Simulation summary

PBEsol run on orthorhombic ordered Cs0.5Rb0.5Ag2I3 [#38] finished: V/N = 38 Å3/atom
PBEsol run on MoRh [Cmmm], on the lattice of MoAg finished: mean nearest-neighbour distance = 2.632 Å, average of the 14 shortest interatomic distances from the Rh site = 2.931 Å
LDA run on orthorhombic AlB2P3 [#63] finished: V/N = 16 Å3/atom
LAK run on Mn2AlNbS6 [R3] finished: calculated electronic band gap = 0.0 eV